La5Sn3O [I4/mcm]
functional: DFT-r2SCAN
elastic constant (C11): 89.4 GPa
elastic constant (C12): 17.8 GPa
elastic constant (C13): 37.1 GPa
elastic constant (C33): 80.8 GPa
elastic constant (C44): 37.8 GPa
elastic constant (C66): 27.9 GPa

Y2AgCuO4 [P-6m2]
functional: r2SCAN + SOC
valence spin splitting: 8 meV
conduction spin splitting: 0.00 meV

Ba2La3Ti2Nb2O15 [P-3c1]
functional: r2SCAN+U
magnetisation: 0.036 T
spin polarisation at Fermi level: 100 %

Ba2CuMn(P2O7)2 [P1]
functional: r2SCAN+U
shear modulus: 30.0 GPa
Young's modulus: 77.4 GPa
Poisson ratio: 0.29
density: 4.25 g/cm³
hydrostatic bulk modulus: 53.0 GPa
universal anisotropy index: 1.8

Y2CoGa4Ge2 [I4/mmm]
functional: DFT-r2SCAN
interband ε2 (0.5 eV): 19
interband ε2 (0.75 eV): 22
interband ε2 (1 eV): 20
interband ε2 (1.25 eV): 22
interband ε2 (1.5 eV): 27
interband ε2 (2 eV): 20

Rh6PtZn [C2/m]
functional: DFT-r2SCAN
permittivity at 633 nm (ε1): -32
permittivity at 633 nm (ε2): 31

Sr5Ca5Bi6 [Amm2]
functional: r2SCAN+rVV10
electrons outside the atoms per formula unit: 0.61

MgIr4 [I4/m]
functional: DFT-r2SCAN
mean Bader basin volume (Mg): 4.6 Å³
mean Bader basin volume (Ir): 16.9 Å³